Computed values

[r2SCAN + transition-state theory with r2SCAN vibrations] orthorhombic HfSi2 (space group Cmcm, No. 63), no deviation from stoichiometry (remark: this method missed its lab check on diffusion in compounds; a lower path may exist): Ea(Si, ∥ c, 300 °C) for net transport, non-tracer = 0.99 eV, log₁₀ of the c-axis Si diffusivity for net mass transport (not the tracer diffusivity) in cm²/s at 100 °C = -16.4, log₁₀ of the c-axis Si diffusivity for net mass transport (not the tracer diffusivity) in cm²/s at 300 °C = -11.8, log₁₀ of the c-axis Si diffusivity for net mass transport (not the tracer diffusivity) in cm²/s at 400 °C = -10.5, pre-exponential factor of the net-transport (non-tracer) diffusion coefficient of Si along the c axis = 0.0008 cm²/s, Va of D_Si parallel to the c-axis (net-transport diffusivity, not tracer) = 0.73 atomic volumes
[RPBE + transition-state theory with r2SCAN vibrations] tetragonal Mo5Si3 (space group I4/mcm, No. 140), Si-rich by 0.2 at.% (remark: the same calculation in r2SCAN missed its lab check on diffusion in compounds; a lower path may exist): Ea of Si net-transport diffusivity (not tracer) at 300 °C, ⊥ c = 4.70 eV, log10[D_Si (cm² s⁻¹)] for net mass transport, not tracer diffusion, at 100 °C, ⊥ c = -64.1, log10[D_Si (cm² s⁻¹)] for net mass transport, not tracer diffusion, at 300 °C, ⊥ c = -42.8, log10[D_Si (cm² s⁻¹)] for net mass transport, not tracer diffusion, at 400 °C, ⊥ c = -36.6
[RPBE + transition-state theory with r2SCAN vibrations] LaSi2 (space group I41/amd), 0.2 at.% excess Si (remark: the same calculation in r2SCAN missed its lab check on diffusion in compounds; leaves out a mechanism that could be faster; a lower path may exist): Ea of Si net-transport diffusivity (not tracer) at 300 °C, ⊥ c = 1.52 eV, log10[D_Si (cm² s⁻¹)] for net mass transport, not tracer diffusion, at 100 °C, ⊥ c = -21.2, log10[D_Si (cm² s⁻¹)] for net mass transport, not tracer diffusion, at 300 °C, ⊥ c = -14.1, log10[D_Si (cm² s⁻¹)] for net mass transport, not tracer diffusion, at 400 °C, ⊥ c = -12.1
[PBEsol + transition-state theory with r2SCAN vibrations] rhombohedral CaSi2 (space group R-3m, No. 166), no deviation from stoichiometry (remark: the same calculation in r2SCAN missed its lab check on diffusion in compounds; a lower path may exist): Ea(Si, ∥ c, 300 °C) for net transport, non-tracer = 5.38 eV, log₁₀ of the c-axis Si diffusivity for net mass transport (not the tracer diffusivity) in cm²/s at 100 °C = -69.6, log₁₀ of the c-axis Si diffusivity for net mass transport (not the tracer diffusivity) in cm²/s at 300 °C = -44.2, log₁₀ of the c-axis Si diffusivity for net mass transport (not the tracer diffusivity) in cm²/s at 400 °C = -37.2